First-principles data

r2SCAN+rVV10 gives W_3 supported on adsorbate-free hexagonal-phase La₂O₃(0001) (prior to any reaction with the substrate) (remark: this method missed its lab check) a heaped or upright form energy, taken relative to the flat-lying form of 1.99 eV.

r2SCAN molecular dynamics predicts that the recoil ejection of O from the surface of bare wz-ZnO(101̄0) (primary knock-on atom O, 0.99 Å deeper than the outermost atom, 4 O–Zn bonds to the slab, directed along the normal toward vacuum, 1.34 nm² cell, 0 K) (remark: not checked against measurements) has a residual outward E_k of escaped O (est., E_recoil = 8.016 eV) of 0.19 eV and a residual outward E_k of escaped O (est., E_recoil = 9.945 eV) of 2.44 eV.

r2SCAN with a full core hole gives an O atom (of a hydroxyl; neighbours Ga at 1.90 Å (which has 4 O), Ga at 1.95 Å (5 O); H at 1.002 Å; 1.0 Å from the defect) at interstitial H (charge +1; as a hydroxyl; nearest metals Ga at 2.2 Å, Ga at 2.4 Å, Ga at 2.5 Å, In at 2.9 Å and Ga at 3.3 Å) in amorphous In-Ga oxide (In:Ga = 1:2) (1 eV broadening, energy scale calibrated to ZnO's measured peak) (remark: not checked against measurements; a learned potential made the glass) a X-ray absorption cross-section σ at O K-edge peak 1 of 2 of 1.20 Mb and a cross section at the 2nd of 2 maxima in the O K-edge NEXAFS of 1.08 Mb.

PBEsol gives the band of the Mo-O stretch of O bonded to Mo (one mode per cell) at the reacting site after the step O-MoO2Cl* + H2O → O-MoO2(OH)* + HCl (earlier: MoO2Cl2 binds at O-H and loses Cl as HCl) on a-InGaZnO₄ surface at a coverage of 6.9 OH/nm² (1.2 nm² supercell) (remark: not checked against measurements; one small patch, and a learned potential made the glass; the product may have lower forms) an absolute IR intensity A per cell (E-field perpendicular to the surface) of 35 km/mol.

r2SCAN+rVV10 predicts that initially bare Ru(10-10), after adsorbing 6.5 Br per nm² (0.92 nm² cell) (remark: r2SCAN+rVV10's magnetism here may be an artefact) has a pre-modification mean Bader charge of surface Ru that becomes bonded to 1 added Br of -0.04 e, a mean Bader charge of surface Ru bonded to 1 added Br, after modification of 0.12 e, an average backbond length to Ru before the modification for surface Ru bound to 1 of the added Br (intact backbonds only) of 2.635 Å and a mean bond distance from surface Ru carrying 1 added Br to its back-bonded Ru neighbors, intact bonds, after modification of 2.636 Å.

HISS predicts that interstitial O near the interface of SiO2 on the polar faces of GaN (0.8 Å into the amorphous SiO2 from interface 1, the Ga face, (0001), of GaN against SiO2, bonded to 2 Ga + 1 Si at charge +1, bonded to 1 Ga + 1 Si at charge -2) (remark: one site in one model; shallow levels aren't counted; the defect moves or rebonds away from this site) has a q(E_F = E_VBM), GaN of 1 e and a stable charge q at the GaN conduction-band edge Fermi level position of -2 e.

HSE06 gives H interstitial near the nitrided SiO₂/4H-SiC interface on the polar faces (4.7 Å into the 4H-SiC from interface 2, the C face, (000-1), of 4H-SiC against nitrided SiO2, bonded to 1 C at charge +1, bonded to 4 Si at charge -1) (remark: one site in one model; its depth differs with its charge; this method missed its lab check) an ε(+1/-1) − E_VBM, 4H-SiC of 1.81 eV, an ε(+1/-1) relative to the conduction band minimum of 4H-SiC, measured downward of 1.32 eV, an ε(+1/-1) − E_VBM, a-SiO₂ of 4.14 eV and a depth of the (+1/-1) defect level below the conduction band edge of amorphous SiO₂ of 3.34 eV.

RPBE on r2SCAN geometries predicts that Pt on Ir's site in IrSi [Pnma] (rich limits set by the pure elements or spontaneous vacancies, ignoring other compounds) (remark: not checked against measurements) has a heat of solution of bulk platinum at the Ir-rich limit of -0.29 eV and a heat of solution of bulk platinum at the Si-rich limit of -1.61 eV.

HSE06 predicts that a palladium dopant on a gallium site in GaN (charge 0, spin 3/2, about C3v symmetry, nucleus: Ga with 4 N at 1.95 to 1.96 Å, 5.18 Å from the atom with the most spin) (remark: the isotropic part lacks core polarization) has a smallest-magnitude principal value of the ⁶⁹Ga hyperfine tensor of -1.40 MHz, an intermediate-magnitude principal value of the ⁶⁹Ga hyperfine tensor of -1.83 MHz and a ⁶⁹Ga principal hyperfine coupling constant (largest in magnitude) of -1.83 MHz.

r2SCAN predicts that an In atom (bonded to 5 O; 3.39 Å from the defect) at an O vacancy (charge +2; the missing O was bonded to 1 In and 3 Zn; nearest metals Zn at 1.8 Å, In at 2.5 Å, Zn at 2.5 Å, Zn at 2.6 Å and In at 3.3 Å) in a-In-Zn-O (cation ratio In:Zn = 1:2) (remark: such values missed their lab check, which had only other elements; a learned potential made the glass; includes a lasting rearrangement of the glass) has a C_Q (e²qQ/h) of ¹¹⁵In of 242 MHz and a quadrupolar asymmetry parameter η_Q of 0.43.

LAK on r2SCAN geometries gives an O atom (bonded to 3 In and 1 Zn; 2.90 Å from the defect) at an O vacancy with one H 4.0 Å away (charge -1; as H on metal; the missing O was bonded to 2 In and 2 Zn; the metals nearest to the vacant site are Ga at 1.6 Å, In at 1.6 Å, Zn at 2.1 Å, Ga at 3.2 Å and Zn at 3.4 Å) in amorphous multicomponent oxide with In, Ga and Zn cations in a mole ratio of 3:1:1 (remark: such values missed their lab check; a learned potential made the glass; it may ionize in a larger cell; metals trap two of the electrons, and in HSE06 such forms are almost never as stable as charge +1) a NQCC C_Q for ¹⁷O of -2.19 MHz.

r2SCAN gives an As vacancy with 2 added F near the interface of Al₂O₃ on Ga-terminated GaAs(001) (1.7 Å deep in GaAs, from interface 1 at its cation-terminated top (001) face bordering Al₂O₃) (remark: one site in one model; the defect moves or rebonds away from this site; includes a wider rearrangement of the stack; a lower state of another sort isn't counted; not checked against measurements) an energy required to remove 2 F as free atoms, with the charge staying at +1 of 10.06 eV, an E_b(2 F), free-atom reference, positive if bound, E_F at E_V(GaAs) of 10.06 eV and a binding energy relative to 2 free F atoms (positive if bound), Fermi level at mid-gap of GaAs of 10.06 eV.

harmonic transition-state theory on optB88-vdW//rev-vdW-DF2 predicts that the reaction Ir(MeCp)(cod)* → Ir(cod)* + (MeCp)* on Ir(111) precovered with 5.0 O per nm² (1.61 nm² cell, cod: 1,5-cyclooctadiene) (remark: the same calculation in rev-vdW-DF2 missed its lab check on clean surfaces' barriers; the barrier may be too high, as the path starts above the reactants' lowest state; the saddle is mainly another motion than the bond's breaking; may be too fast, as any rise to the separated fragments isn't counted) has a 200 °C forward rate constant, log10(k/s⁻¹) of 2.3, a 300 °C forward rate constant, log10(k/s⁻¹) of 4.2 and a 400 °C forward rate constant, log10(k/s⁻¹) of 5.6.

r2SCAN+rVV10 predicts that the band of the bend of OH bonded to Si (the highest in wavenumber of 3 such; one mode per cell) at the reacting site before the step O-Ru(C5H5)(CO)2* + H2O → O-Ru(OH)(CO)2* + CpH (earlier: RuCpEt(CO)2 binds at O-H and loses Et as C2H6) on hydroxylated α-cristobalite SiO₂(101) (single silanols, 4.9 OH/nm²) (1.6 nm² supercell) (remark: such values missed their lab check in r2SCAN+rVV10) has a harmonic frequency of 1090 1/cm and a harmonic band position after H → D exchange of 817 1/cm.

DD-PBE0 on HSE06 geometries predicts that a barium dopant on a hafnium site next to a titanium dopant on a hafnium site in m-HfO₂ (spin-1/2 center with charge -1 and roughly C1 symmetry) (remark: this charge is never the stable one) has a total spin-up minus spin-down population of the Ba atoms of 0.01 electrons, a total spin-up minus spin-down population of the Hf atoms of -0.02 electrons, a total spin-up minus spin-down population of the O atoms of 1.01 electrons and a total spin-up minus spin-down population of the Ti atoms of -0.01 electrons.

r2SCAN with half a core hole predicts that an O atom (neighbours Ga at 1.89 Å (which has 4 O), Ga at 1.97 Å (4 O), In at 2.20 Å (5 O); 1.97 Å from the defect) at an O vacancy (charge +2; the missing O was bonded to 1 In and 2 Ga; nearest metals Ga at 2.0 Å, In at 2.0 Å, Ga at 3.0 Å, Ga at 3.1 Å and Ga at 3.5 Å) in amorphous In-Ga-Zn oxide (In:Ga:Zn = 2:3:1) (1 eV broadening, energy scale calibrated to ZnO's measured peak) (remark: such values missed their lab check; a learned potential made the glass) has a leading-edge position of the O K-edge XAS at σ_abs = 0.25 Mb of 531.79 eV, a centre of gravity of the oxygen K-edge X-ray absorption spectrum over 528–548 eV of 538.70 eV, an energy of the 1st of 4 peaks in the oxygen K-edge X-ray absorption spectrum of 533.7 eV, an energy of the 2nd of 4 maxima in the oxygen K-edge X-ray absorption spectrum of 536.9 eV, an O K-edge XANES peak position (peak 3 of 4) of 539.5 eV and a 4th peak energy in O K-XANES (of 4 peaks) of 543.3 eV.